Simulation summary

wurtzite AlN [P6₃mc, hexagonal], (Hf(Al)–B(Al)) defect complex, energetically preferred configuration in each charge state
functional: DFT-HSE06
remark: not checked against measurements
relaxation volume ΔV_rel of the 0 charge state: -1.6 Å^3
dE_f/dε for biaxial strain in the (001) plane, tension positive, q = 0: -56 meV/%
strain derivative of the defect formation energy for uniaxial stress along [100] (tensile strain positive), charge state 0, minimum over defect orientations: -48 meV/%
strain derivative of the defect formation energy for uniaxial stress along [100] (tensile strain positive), charge state 0, maximum over defect orientations: 2 meV/%

diamond cubic Si, (Niᵢ–Ga(Si)) defect complex, energetically preferred configuration in each charge state
functional: DFT-HSE06
relaxation volume ΔV_rel of the 0 charge state: 10.4 Å^3
minimum dE_f/dε over defect orientations for biaxial tensile strain in the (001) plane, charge state 0: -92 meV/%
(dE_f/dε_∥)_max over orientations, (001) biaxial strain, tension positive, q = 0: -58 meV/%
strain derivative of the defect formation energy for uniaxial stress along [110] (tensile strain positive), charge state 0, minimum over defect orientations: -51 meV/%
strain derivative of the defect formation energy for uniaxial stress along [110] (tensile strain positive), charge state 0, maximum over defect orientations: -4 meV/%

Al₄Ca [I4/mmm, tetragonal], (V(Al)–Oᵢ) defect complex, vacancy on the 4e Al site, in a hole beside the vacant site
functional: DFT-r2SCAN
point-defect relaxation volume from a 180-site supercell calculation: -9.3 Å^3
nearest defect atom–Al distance: 1.78 angstrom
distance from the O defect atom to the center of the vacant site: 2.35 angstrom

ordered Hf₀.₅Zr₀.₅O₂ [Pc, monoclinic], (Oᵢ–Ta(Hf)) defect complex, ordered alloy, ground-state structure in each charge state
functional: DFT-HSE06
remark: not checked against measurements
relaxation volume ΔV_rel of the -2 charge state, Fermi energy at the valence band edge: 5.7 Å^3
ΔV_rel (q = -2, E_F = E_C): 2.2 Å^3

cubic TaC, W(Ta)
functional: DFT-PBEsol
remark: not checked against measurements
trace of the relaxation volume tensor: -1.5 Å^3
slope of the defect formation energy versus biaxial strain in the (001) plane (tensile positive): 54 meV/%
∂E_form/∂ε for [100] uniaxial loading with free lateral relaxation, tensile strain positive: 23 meV/%

4H-SiC [P63mc], Si on C's site next to interstitial O, in its lowest form at each charge
functional: DD-r²SCAN
remark: not checked against measurements
relaxation volume ΔV_rel of the -2 charge state, Fermi energy at the valence band edge: 24.7 Å^3
ΔV_rel (q = -2, E_F = E_C): 23.7 Å^3
change in formation energy per unit tensile biaxial strain in the (001) plane for charge state -2 with the Fermi level at the valence band maximum: -540 meV/%
rate of change of the formation energy with uniaxial-stress tensile strain along [100], q = -2, Fermi energy at the valence band edge, lowest value over orientations: -217 meV/%
upper limit over orientations of the formation energy vs. tensile strain slope, uniaxial stress along [100], charge -2, Fermi energy at the valence band edge: -215 meV/%

wurtzite GaN, (Mn(Ga)–F(N)) defect complex, energetically preferred configuration in each charge state
functional: DFT-r2SCAN
remark: not checked against measurements
relaxation volume ΔV_rel of the +1 charge state, Fermi energy at the valence band edge: 8.4 Å^3
ΔV_rel (q = +1, E_F = E_C): 14.1 Å^3
change in formation energy per unit tensile biaxial strain in the (001) plane for charge state +1 with the Fermi level at the valence band maximum: -190 meV/%
rate of change of the formation energy with uniaxial-stress tensile strain along [100], q = +1, Fermi energy at the valence band edge, lowest value over orientations: -68 meV/%
upper limit over orientations of the formation energy vs. tensile strain slope, uniaxial stress along [100], charge +1, Fermi energy at the valence band edge: -62 meV/%

rutile GeO₂, (V(O)–S(O)) defect complex, minimum-energy geometry along the jump path
functional: DFT-HSE06
remark: a rival form or path lies close; not checked against measurements
relaxation volume ΔV_rel of the +2 charge state, Fermi energy at the valence band edge: 15.2 Å^3
ΔV_rel (q = +2, E_F = E_C): 32.1 Å^3

TiSi₂ [Cmcm, orthorhombic], Ti vacancy (V(Ti)) diffusion, diffusion of the host species, axis order a < c < b
functional: DFT-r2SCAN
defect-induced volume change upon relaxation, lowest-energy state: -5.1 Å^3
relaxation volume at the saddle point: 11.5 Å^3

rutile SnO₂, (Hᵢ–Zn(Sn)) defect complex, energetically preferred configuration in each charge state
functional: DD-r²SCAN
remark: not checked against measurements
relaxation volume ΔV_rel of the -1 charge state, Fermi energy at the valence band edge: 3.0 Å^3
ΔV_rel (q = -1, E_F = E_C): -5.6 Å^3
change in formation energy per unit tensile biaxial strain in the (001) plane for charge state -1 with the Fermi level at the valence band maximum: -86 meV/%
rate of change of the formation energy with uniaxial-stress tensile strain along [100], q = -1, Fermi energy at the valence band edge, lowest value over orientations: -24 meV/%
upper limit over orientations of the formation energy vs. tensile strain slope, uniaxial stress along [100], charge -1, Fermi energy at the valence band edge: -11 meV/%

zinc-blende GaP, Pt(Ga), energetically preferred configuration in each charge state
functional: DFT-r2SCAN
remark: the spin is unsure; not checked against measurements
relaxation volume ΔV_rel of the +1 charge state, Fermi energy at the valence band edge: -1.5 Å^3
ΔV_rel (q = +1, E_F = E_C): -4.6 Å^3
minimum dE_f/dε over defect orientations for biaxial tensile strain in the (001) plane, q = +1, E_F at the VBM: -53 meV/%
(dE_f/dε_∥)_max over orientations, (001) biaxial strain, tension positive, q = +1, E_F = E_VBM: 134 meV/%
rate of change of the formation energy with uniaxial-stress tensile strain along [110], q = +1, Fermi energy at the valence band edge, lowest value over orientations: -26 meV/%
upper limit over orientations of the formation energy vs. tensile strain slope, uniaxial stress along [110], charge +1, Fermi energy at the valence band edge: 66 meV/%

ferroelectric orthorhombic HfO₂, (Sr(Hf)–C(O)) defect complex, energetically preferred configuration in each charge state
functional: DFT-HSE06
remark: not checked against measurements
relaxation volume ΔV_rel of the -1 charge state, Fermi energy at the valence band edge: 16.8 Å^3
ΔV_rel (q = -1, E_F = E_C): 15.4 Å^3